crystal & symmetry & functional & result \\
\hline
Nb$_{4}$VSe$_{8}$ (0001) surface & P6$_{3}$/mmc & r2SCAN & adsorption energy E$_{ads}$ of H at the r2SCAN level -0.15 eV; OH adsorption energy (r2SCAN) -1.772 eV; atomic hydrogen adsorption energy minus OH adsorption energy from the r²SCAN meta-GGA 1.62 eV \\
Mn5Si3-type Zr$_{5}$Si$_{3}$ (0001) surface & P6$_{3}$/mcm & r2SCAN & adsorption energy E$_{ads}$ of H at the r2SCAN level -1.58 eV \\